First-principles data

[rev-vdW-DF2//r²SCAN+rVV10] bare Ru(0001), reaction [C6H6N]* + Hf(MeCp)2Me2 → Me* + [C6H6N]Hf(MeCp)2Me* (Hf(MeCp)2Me2 = dimethylbis(methylcyclopentadienyl)hafnium) at a full inhibitor layer of aniline (bound by aniline → C6H6N* + ½ H2; 1.9 per nm²), less one molecule per cell,, 1.57 nm² cell (remark: not checked against measurements; from a constrained structure, not a true saddle; the true top may be higher): E_TS relative to the separated reactants = -0.89 eV
[r²SCAN+rVV10] bare tungsten(110), reaction [C4H9S]* + SiH(NMe2)3 → NMe2* + [C4H9S]SiH(NMe2)2 (SiH(NMe2)3 = tris(dimethylamino)silane) at a full inhibitor layer of butanethiol (bound by BuSH → C4H9S* + ½ H2; 6.1 per nm²), less one molecule per cell,, 1.48 nm² cell (remark: not checked against measurements; from a constrained structure, not a true saddle; the reference layer relaxed to a lower form): E_TS relative to the separated reactants = 3.87 eV, activation energy E_a referenced to the adsorbed state = 4.40 eV
[optB88-vdW//r²SCAN+rVV10] TiN(111), with a full layer of O in the places of the next N, and H on one O in three, carrying the product of O-H* + Ru(dmbd)(CO)3 → O-Ru(CO)3(dmbd·H)*, reaction Ru(CO)3(dmbd·H)* + H2 → RuH(CO)3(dmbd·H)* + H* (with that H on an atom that held the fragment), 0.93 nm² cell (remark: not checked against measurements): E_TS relative to the separated reactants = 0.09 eV, ΔE_rxn (separated reactants → adsorbed products) = -0.26 eV
[HSE06-D3(BJ)//r²SCAN+rVV10] dried amorphous SiO2, with strained, exposed Si and 1.4 free OH per nm², reaction Ru(EtCp)2 → RuC14H17* + H* (Ru(EtCp)2 = bis(ethylcyclopentadienyl)ruthenium) at a full inhibitor layer of (dimethylamino)trimethylsilane (bound by SiMe3(NMe2) → SiC3H9* + C2H6N*; 0.7 per nm²), 1.45 nm² cell (remark: not checked against measurements; an unconfirmed saddle; one patch of a glass that a learned potential made; the slab has a lower form): E_TS relative to the separated reactants = 0.87 eV, activation energy E_a referenced to the adsorbed state = 2.04 eV